First-principles data

Calculations on Ge$_{6}$Mn$_{6}$Sc in P6/mmm, #191 (+1% uniaxial strain along [1-100]) with DFT-PBE yield a magnetic moment per atom of 0.9 Bohr magnetons per atom.

Calculations on MnAuSb in P4/nmm with DFT-PBE yield a magnetic moment per atom of 0.0 Bohr magnetons per atom.

Calculations on an ultrathin sheet of Br$_{6}$Cu$_{2}$Mn (+3% biaxial strain in its plane) with DFT (LDA) yield a magnetic moment per atom of 0.3 Bohr magnetons per atom.

Experimentally, BiFeO3 (perovskite) has a saturation moment per atom of 0.01 μB (in a saturating field, 5 K, weak ferromagnetism of canted antiferromagnet, epitaxial film, SQUID magnetometry). With DFT-PBE, we obtain for rhombohedral BiFeO3 in R3c (remark: not the ground state) a magnetic moment per atom of 0.8 Bohr magnetons per atom.

With DFT-PBEsol, we obtain for Ag$_{2}$CoCu$_{2}$ in R3m, #160 (+1.5% biaxial strain in the (0001) plane) a magnetic moment per atom of 0.3 Bohr magnetons per atom.

As measured, Co (Im-3m) has a saturation moment per atom of 1.41 μB (bcc). Calculations on Co in Im-3m with DFT (LDA) yield a magnetic moment per atom of 1.6 Bohr magnetons per atom.

Calculations on FeLiO$_{8}$S$_{2}$ in C2/m, #12 (at 6 GPa) with DFT-PBE yield a magnetic moment per atom of 0.4 Bohr magnetons per atom.

Calculations on AlVS4 in P-6m2 (on the lattice of CrVS4) with DFT (LDA) yield a magnetic moment per atom of 0.0 Bohr magnetons per atom.

Calculations on AgCoMo$_{6}$ in Pm$\bar{3}$, #200 (+1.6% biaxial strain in the (001) plane) with r2SCAN+rVV10 yield a magnetic moment per atom of 0.3 Bohr magnetons per atom.

Calculations on CoNiSnZn in P4mm, #99 (-2.4% biaxial strain in the (001) plane) with SCAN yield a magnetic moment per atom of 0.3 Bohr magnetons per atom.

With DFT (LDA), we obtain for H$_{6}$LaNd in R$\bar{3}$m, #166 (+1.5% biaxial strain in the (0001) plane) a magnetic moment per atom of 0.4 Bohr magnetons per atom.

Calculations on HfSe$_{4}$V in R$\bar{3}$m, #166 with SCAN yield a magnetic moment per atom of 0.3 Bohr magnetons per atom.

Calculations on PbCrO3 in Pm-3m with optB88-vdW (remark: not the ground state) yield a magnetic moment per atom of 0.4 Bohr magnetons per atom.

Calculations on Co$_{2}$FePd in I4/mmm, #139 with DFT (r2SCAN) yield a magnetic moment per atom of 1.8 Bohr magnetons per atom.

Calculations on F$_{8}$FeHfLi$_{2}$ in I$\bar{4}$, #82 with DFT (r2SCAN) yield a magnetic moment per atom of 0.3 Bohr magnetons per atom.

With DFT (LDA), we obtain for AsBrFe$_{2}$ in P$\bar{6}$m2, #187 (spins ferromagnetic) a magnetic moment per atom of 0.9 Bohr magnetons per atom.

Calculations on AuMn in Pm$\bar{3}$m, #221 with LAK (remark: not the ground state) yield a magnetic moment per atom of 2.2 Bohr magnetons per atom.

With revPBE, we obtain for AgAu$_{2}$Co in C2/m, #12 a magnetic moment per atom of 0.4 Bohr magnetons per atom.

With DFT (LDA), we obtain for NiPSe$_{3}$ in R3, #146 (+1.5% biaxial strain in the (0001) plane, other dimensions held) a magnetic moment per atom of 0.0 Bohr magnetons per atom.

Calculations on MnO in R$\bar{3}$m, #166 (-1% biaxial strain in the (0001) plane) with DFT-PBE yield a magnetic moment per atom of 0.0 Bohr magnetons per atom.

When NdMn2Si2 (I4/mmm) is measured, the saturation moment per atom is 1.03 μB (ThCr2Si2 type, powder, 4.2 K, at 20 kOe, Faraday method). With PBEsol+U, we obtain for NdMn2Si2 in I4/mmm a magnetic moment per atom of 1.3 Bohr magnetons per atom.

As measured, CoS2 (Pa-3) has a saturation moment per atom of 0.28 μB (bulk, printed per Co atom). With PW91, we obtain for CoS2 in Pa-3 a magnetic moment per atom of 0.3 Bohr magnetons per atom.

With r2SCAN+rVV10, we obtain for FeSe in P6$_{3}$mc, #186 a magnetic moment per atom of 1.3 Bohr magnetons per atom.

Calculations on GeSc$_{2}$SiV$_{2}$ in P4mm, #99 (+2% uniaxial strain along [100]) with DFT-PBEsol yield a magnetic moment per atom of 0.1 Bohr magnetons per atom.

With TPSS, we obtain for an ultrathin sheet of CrGeTe$_{3}$ (+2.4% biaxial strain in its plane) a magnetic moment per atom of 0.6 Bohr magnetons per atom.

With DFT (LDA), we obtain for O$_{4}$TiV in Pmn2$_{1}$, #31 (+6.75% shear strain between [001] and [100]) a magnetic moment per atom of 0.2 Bohr magnetons per atom.

Calculations on CsFe$_{2}$O$_{18}$P$_{6}$ in Cm, #8 with DFT (r2SCAN) yield a magnetic moment per atom of 0.3 Bohr magnetons per atom.

With DFT-PBE, we obtain for Sc6Cr2In in Immm a magnetic moment per atom of 0.0 Bohr magnetons per atom.

With DFT-PBEsol, we obtain for KRbMn2F6 in Fm-3m a magnetic moment per atom of 0.0 Bohr magnetons per atom.

In experiments on NiPt (disordered, Fm-3m), the saturation moment per atom is 0.25 μB (disordered, vibrating sample magnetometer). With DFT-PBEsol, we obtain for L10 NiPt in P4/mmm a magnetic moment per atom of 0.6 Bohr magnetons per atom.

With vdW-DF-cx, we obtain for Co$_{5}$Pd$_{3}$ in C2/m, #12 (-1.5% uniaxial strain along [010]) a magnetic moment per atom of 1.2 Bohr magnetons per atom.

With DFT (LDA), we obtain for CsMo$_{2}$O$_{6}$ in Fd$\bar{3}$m, #227 a magnetic moment per atom of 0.0 Bohr magnetons per atom.